DFT results

| compound | space group | system | functional | remark | result |
|---|---|---|---|---|---|
| a free-standing (001) film of 6 cation layers cut from antipolar orthorhombic (Pbca) Hf0.5Zr0.5O2 | - | indexed on a 10.0 × 5.2 × 5.1 Å cell, Hf and Zr in alternate planes, with 5 H2O taken up on each face per 53 Å² cell | r2SCAN+rVV10 | not checked against measurements | interlayer relaxation between cation layers 1 and 2 relative to the bulk (numbered from the surface, averaged over both faces) 0.6 %; interlayer relaxation between cation layers 2 and 3 relative to the bulk (numbered from the surface, averaged over both faces) -0.1 %; interlayer relaxation between cation layers 3 and 4 relative to the bulk (numbered from the surface, averaged over both faces) 0.0 % |
| orthorhombic Ba1 In2 Rh1 | Cmcm | structure optimized with r2SCAN, axes chosen so that b > c > a | DFT (r2SCAN) | - | specific Sharvin conductance, (001) plane 0.378 ×10¹⁵ S/m²; specific Sharvin conductance, (100) plane 0.433 ×10¹⁵ S/m²; specific Sharvin conductance, (010) plane 0.255 ×10¹⁵ S/m²; specific Sharvin conductance, (110) plane 0.418 ×10¹⁵ S/m²; specific Sharvin conductance, (101) plane 0.412 ×10¹⁵ S/m²; specific Sharvin conductance, (011) plane 0.363 ×10¹⁵ S/m² |
| reaction Al(C2H5)(acac)* → Al(acac)* + C2H5* on Al/Rh-terminated RhAl(110) | - | acac: acetylacetonate | harmonic transition-state theory on optB88-vdW//rev-vdW-DF2 | the same calculation in rev-vdW-DF2 missed its lab check on barriers | lg(k_fwd/s⁻¹) at 200 °C 5.6; lg(k_fwd/s⁻¹) at 300 °C 7.3; lg(k_fwd/s⁻¹) at 400 °C 8.4; log10 of the site-normalized backward rate constant in s⁻¹ at unit coverages, 300 °C 7.4 |
| amorphous In-Ga mixed oxide with a molar In-to-Ga ratio of 3:1 | - | 54 In atoms, sample 3, generated by quenching, no defect introduced | DFT (r2SCAN) | not checked against measurements; a learned potential made the glass | initial-state In 1s core-level shift (CLS) from the mean binding energy of all In sites, averaged over the 20 with 5 O nearest neighbours 0.08 eV; initial-state In 1s core-level shift (CLS) from the mean binding energy of all In sites, averaged over the 33 with 6 O nearest neighbours -0.05 eV |
| Ru(C6H6)(chd) adsorbed on Ru(10-15) | - | chd: 1,3-cyclohexadiene | RPBE//rev-vdW-DF2 | the same calculation in rev-vdW-DF2 missed its lab check; some starts fell apart, so it may be short-lived | E_ads (negative if bound) -1.02 eV; reaction energy of formation from solid ruthenium, gaseous CH4 and gaseous H2 14.31 eV |
| zinc-blende SiGe | F-43m | vacancy of Si next to interstitial H, an ordered alloy, charge -3, atom: Ge with 3 Si at 2.42 to 2.43 Å, 2.0 Å from the defect | r2SCAN ΔSCF | such values missed their lab check; one k-point can split like atoms by about 0.3 eV | Ge 2p core-level binding energy shift from the defect-free crystal -1.62 eV; initial-state contribution to the Ge 2p core-level shift relative to the perfect crystal -1.59 eV; ΔEB(Ge 2p) due to final-state effects (vs. the pristine host) -0.03 eV |
| GaEt3 adsorbed on bare β-Ga2O3(010) | - | intact molecule, surface coverage 0.73 nm^-2 | rev-vdW-DF2//r2SCAN+rVV10 | not checked against measurements; the surface is metastable, as it has a lower form; at best metastable, as a reacted form is lower in r2SCAN+rVV10 | adsorption energy E_ads (negative = exothermic) -1.72 eV |
| amorphous In-Ga mixed oxide with a molar In-to-Ga ratio of 1:1 | - | In atom (bonded to 6 O; 3.19 Å from the defect) at interstitial H (charge -1; as H on metal; nearest metals Ga at 1.7 Å, Ga at 2.2 Å, In at 2.3 Å, In at 2.9 Å and Ga at 3.1 Å) | HSE06 on r2SCAN geometries | such values missed their lab check, which had only other elements; a learned potential made the glass; usually not the lowest form at this charge; includes a lasting rearrangement of the glass | C_Q (e²qQ/h) of ¹¹⁵In 365 MHz |
| gaseous RhH(chd) | - | name: (1,3-cyclohexadiene)hydridorhodium | r2SCAN-D4//ωB97X-D3(BJ) | not checked against measurements | ionisation energy (vertical) 7.33 eV; adiabatic ionisation energy to the rearranged cation 6.65 eV; VEA 0.49 eV; EA_adiab 0.80 eV; anion vertical detachment energy 0.96 eV |
| zircon-type HfSiO4 | - | P substitutional on Si (PSi), charge -1, Cs symmetry, atom: the defect's P, with 3 O and 1 Si as neighbours | DFT (r2SCAN) | - | on-site force constant along the stiffest axis (all other atoms fixed) 60.5 eV/Å²; on-site force constant along the intermediate principal axis (all other atoms fixed) 38.9 eV/Å²; on-site force constant along the softest direction (all other atoms fixed) 36.4 eV/Å² |
| monoclinic ZrO2 | P21/c | Te on O's site, on the O site with 4 Zr neighbours at a mean 2.21 Å, net spin 1 μB at charge +5 and 0 μB at charge +4, in a metastable form at charge +4 | DFT (r2SCAN) | it has rearranged away from the named sites; one charge is never the lowest (negative U); an unsure charge correction; the host also self-traps holes; such energies were too low in their lab check | vertical hole photoionization energy of the defect in charge state +5 1.52 eV |
| amorphous SiO2 with 4.1 Si-CH3 per nm² | - | Br atom (bonded to Hf; one of 4 alike) of intact adsorbed HfBr4, coverage 0.69 per nm² | r2SCAN ΔSCF on r2SCAN+rVV10 geometries | not checked against measurements; one small patch, and a learned potential made the glass | Br 3d5/2 binding energy shift relative to Br bonded to Hf in gas-phase HfBr4 -2.75 eV; Br 3d5/2 CLS in the initial-state approximation, relative to Br bonded to Hf in isolated HfBr4 molecules -1.97 eV; Br 3d5/2 core-level shift minus its initial-state part, relative to Br bonded to Hf in gas-phase HfBr4 -0.78 eV |